Simulation summary

Ba2LaRuO6 [R-3], C substituting for O, 1 in 18 / PBEsol (remark: not the ground state) / total spin magnetic moment of the cell: 6.965 μB / largest local magnetic moment (spin contribution): 1.649 μB
MgCoCrS4 [Imma], neutral Co vacancy, 28-atom cell / MN15 / total spin magnetic moment of the cell: 9 μB / largest local magnetic moment (spin contribution): 3.050 μB
CdZnGeO$_{4}$ [No. 8], O-site N (N$_{O}$) (site 4 of 8), dopant: N, 12.5% / PBEsol+SOC / total spin magnetic moment of the cell: 0.999 μB / largest local magnetic moment (spin contribution): 0.417 μB / maximum absolute site-resolved orbital moment m$_{orb}$: 0.005 μB
ZnBi$_{2}$F$_{12}$, F-site O (O$_{F}$) (site 2 of 6) in a sheet, dopant: O, 2.78% / r2SCAN+D3(BJ) / total spin magnetic moment of the cell: 1 μB / largest local magnetic moment (spin contribution): 0.893 μB
In$_{3}$Ga$_{3}$As$_{2}$Sb$_{4}$ [No. 156], In-site Cd (Cd$_{In}$) (site 1 of 3), substitution level 1/9 / r²SCAN (remark: doubtful) / total spin magnetic moment of the cell: 0.333 μB / largest local magnetic moment (spin contribution): 0.050 μB
niobium subcarbide [No. 164], Nb-site Mn (Mn$_{Nb}$), substitution level 1/18 / MS-PBEl (remark: doubtful) / total spin magnetic moment of the cell: 2.413 μB
monoclinic lanthanum tantalate, Ta-site Pb (Pb$_{Ta}$), dopant: Pb, 25% / LDA / total spin magnetic moment of the cell: 0.999 μB / largest local magnetic moment (spin contribution): 0.327 μB
GaAl2P2As [I-4m2], Pb substituting for Al, 10% Pb / PBEsol / total spin magnetic moment of the cell: 0.997 μB / largest local magnetic moment (spin contribution): 0.109 μB
beta-gallium(III) nitride, Ga-site Ag (Ag$_{Ga}$), substitution level 1/16 / r²SCAN / total spin magnetic moment of the cell: 2 μB / largest local magnetic moment (spin contribution): 0.361 μB
Na$_{3}$Ag$_{3}$Mn$_{3}$Te$_{5}$S [No. 157], middle one of the dopant pairs / HLE17 (remark: not the ground state) / total spin magnetic moment of the cell: 18 μB / largest local magnetic moment (spin contribution): 4.496 μB
InGa$_{3}$N$_{2}$As$_{2}$ [No. 160], N-site O (O$_{N}$) (next to 4 Ga), dopant: O, 25% / r2SCAN+D3(BJ)-ATM (remark: doubtful) / total spin magnetic moment of the cell: 0.240 μB / largest local magnetic moment (spin contribution): 0.061 μB
CaAl$_{2}$B$_{2}$O$_{7}$ [No. 155], Al-site Zn (Zn$_{Al}$), substitution level 1/8 / PBEsol+U / total spin magnetic moment of the cell: 1 μB / largest local magnetic moment (spin contribution): 0.345 μB
BaV$_{3}$O$_{8}$ [No. 11], O-site Cl (Cl$_{O}$) (site 6 of 6), dopant: Cl, 6.25% / r²SCAN / total spin magnetic moment of the cell: 3 μB / largest local magnetic moment (spin contribution): 0.763 μB
Rb$_{2}$MnBr$_{4}$ [No. 139], Br-site S (S$_{Br}$) (next to 1 Mn), substitution level 1/16 / r2SCAN+rVV10 / total spin magnetic moment of the cell: 1 μB / largest local magnetic moment (spin contribution): 4.519 μB
NaICl$_{2}$ [No. 166], I-site Te (Te$_{I}$), substitution level 1/7 / r²SCAN / total spin magnetic moment of the cell: 0.998 μB / largest local magnetic moment (spin contribution): 0.452 μB
H2MnPCO6 [C2/m], Cd substituting for Mn, 1 in 4 / r²SCAN / total spin magnetic moment of the cell: 15 μB / largest local magnetic moment (spin contribution): 4.438 μB